Calculated properties

reaction Ir(MeCp)(cod)* → Ir(cyclo[C(CH2)CHCHCHCH])(cod)* + H* on Ir(211) precovered with 7.7 O per nm², 1.82 nm² cell, cod: 1,5-cyclooctadiene / harmonic transition-state theory on r2SCAN+rVV10//rev-vdW-DF2 (remark: the same calculation in rev-vdW-DF2 missed its lab check on clean surfaces' barriers; an adsorbed state may be short-lived; may be too fast, as any rise to the separated fragments isn't counted) / log10 of the forward rate constant in s⁻¹ at 200 °C 5.0 / log10 of the forward rate constant in s⁻¹ at 300 °C 6.0 / log10 of the forward rate constant in s⁻¹ at 400 °C 6.7
the reaction Ru(cymene)(chd)* → Ru(chd)* + cymene* on Ru(10-15) precovered with 11.8 H per nm², 1.69 nm² cell, chd: 1,3-cyclohexadiene, cymene: p-cymene / harmonic transition-state theory on optB88-vdW//rev-vdW-DF2 (remark: the same calculation in rev-vdW-DF2 missed its lab check on clean surfaces' barriers; an adsorbate's ring lies on the surface, and has nearly left its metal; an adsorbed state may be short-lived; it may split as it lands; the barrier may be far too high, as the path may not begin at the reactant's lowest pose; the barrier may be far too high, as the top wasn't joined to the reactant; no saddle, as the path falls straight to the products; may be too fast, as any rise to the separated fragments isn't counted) / log10 of the forward rate constant in s⁻¹ at 200 °C 9.9 / log10 of the forward rate constant in s⁻¹ at 300 °C 10.4 / log10 of the forward rate constant in s⁻¹ at 400 °C 10.8
the reaction RhO(EtCp)* → Rh(EtCp)* + O* on Rh(100) / harmonic transition-state theory on rev-vdW-DF2 (remark: this method missed its lab check on barriers; a bond is so stretched that an adsorbate may be little more than its pieces) / log10 of the forward rate constant in s⁻¹ at 200 °C 8.7 / log10 of the forward rate constant in s⁻¹ at 300 °C 9.4 / log10 of the forward rate constant in s⁻¹ at 400 °C 9.9
the reaction SiH3Cl* → SiH3* + Cl* on Ru/Si-terminated CsCl-type RuSi(110) precovered with 14.4 Si per nm², 0.97 nm² cell / harmonic transition-state theory on rev-vdW-DF2 (remark: this method missed its lab check on clean surfaces' barriers) / log10 of the forward rate constant in s⁻¹ at 200 °C 3.1 / log10 of the forward rate constant in s⁻¹ at 300 °C 4.6 / log10 of the forward rate constant in s⁻¹ at 400 °C 5.7 / log10 of the reaction probability per gas-surface collision at 300 °C -7.9
the reaction Hf(cyclo[CCHCHCHCH])Cp(NH)Cl* → Hf(cyclo[CCHCHCHCH])Cp(NH)* + Cl* on Hf/N-terminated HfN(100) / harmonic transition-state theory on rev-vdW-DF2 (remark: this method missed its lab check on barriers) / log10 of the forward rate constant in s⁻¹ at 200 °C 1.7 / log10 of the forward rate constant in s⁻¹ at 300 °C 3.5 / log10 of the forward rate constant in s⁻¹ at 400 °C 4.7 / log10(k_rev/s⁻¹) at 300 °C, per site at unit coverages -0.9
reaction Ni(iPr-dad)2* → Ni(CH3CH(CH3)NCHCHNC(CH3)CH3)(iPr-dad)* + H* on Ni/Si-terminated NiSi(111) precovered with 2.6 Si per nm², 1.54 nm² cell, iPr-dad: 1,4-diisopropyl-1,4-diazabutadiene / harmonic transition-state theory on RPBE//rev-vdW-DF2 (remark: DFT didn't follow the whole path; may be too fast, as any rise to the separated fragments isn't counted; the reactant is unbound in this method, so this means little) / log10 of the forward rate constant in s⁻¹ at 200 °C 6.5 / log10 of the forward rate constant in s⁻¹ at 300 °C 7.7 / log10 of the forward rate constant in s⁻¹ at 400 °C 8.5
splitting of surface-bound MoO₂Cl₂ into adsorbed MoO₂Cl and one chlorine adatom on the silicon-terminated (112) face of tetragonal MoSi₂ precovered with 7.3 hydrogen atoms per square nanometer, 1.24 nm² cell / harmonic transition-state theory on RPBE//rev-vdW-DF2 (remark: the surface itself rearranges; the layer rearranges into a higher form than its reference, and a lower one may exist; an adsorbed state may be short-lived; it may split as it lands; may be too fast, as any rise to the separated fragments isn't counted) / log10 of the forward rate constant in s⁻¹ at 200 °C 11.2 / log10 of the forward rate constant in s⁻¹ at 300 °C 11.5 / log10 of the forward rate constant in s⁻¹ at 400 °C 11.7
dissociation of adsorbed MoO₂I₂ into adsorbed MoO₂I and I on CO-precovered Mo(321) (7.2 CO per nm²), 1.11 nm² cell / harmonic transition-state theory on r2SCAN+rVV10//rev-vdW-DF2 (remark: the same calculation in rev-vdW-DF2 missed its lab check on clean surfaces' barriers; the layer rearranges into a higher form than its reference, and a lower one may exist; it may split as it lands; the saddle has no imaginary mode on a rigid slab; the surface itself rearranges; may be too fast, as any rise to the separated fragments isn't counted) / log10 of the forward rate constant in s⁻¹ at 200 °C 12.5 / log10 of the forward rate constant in s⁻¹ at 300 °C 12.5 / log10 of the forward rate constant in s⁻¹ at 400 °C 12.5